Calculated properties

Formula; Case; Method; Remark; ¹¹⁵In isotropic hyperfine coupling constant [MHz]; A_min(¹¹⁵In) (hyperfine principal value of smallest magnitude) [MHz]; Principal value of A(¹¹⁵In) with the second-largest magnitude [MHz]; Principal value of A(¹¹⁵In) with the largest magnitude [MHz]
low-density amorphous structure of InGaZnO4 at 5.24 grams per cubic centimetre; "In atom (neighbours O at 2.02, 2.08, 2.12 and 2.15 Å; nearest metal Zn at 3.28 Å; 6.05 Å from the defect) at an O vacancy (charge +1; the missing O was bonded to 1 In, 1 Ga and 1 Zn; nearest metals In at 1.8 Å, Zn at 2.1 Å, Ga at 2.8 Å, In at 3.0 Å and Ga at 3.3 Å)"; LAK on r2SCAN geometries; "not checked against measurements; a learned potential made the glass; the isotropic part lacks core polarization; this form is never the stable one in HSE06"; 33.6; 33.3; 33.4; 34.1
amorphous In-Ga-Zn oxide (In:Ga:Zn = 3:1:1); "In atom (neighbours O at 2.08, 2.08, 2.13, 2.20 and 2.22 Å; nearest metal Ga at 3.18 Å; 4.36 Å from the defect) at an O vacancy (charge +1; the missing O was bonded to 3 In and 1 Ga; nearest metals Ga at 1.7 Å, In at 2.2 Å, In at 2.5 Å, In at 2.9 Å and In at 3.4 Å)"; r2SCAN; "not checked against measurements; a learned potential made the glass; this method's Ga and In couplings were 30 to 70% too small in two measured radicals; the isotropic part lacks core polarization; this form is never the stable one in HSE06"; 51.3; 50.7; 51.3; 51.9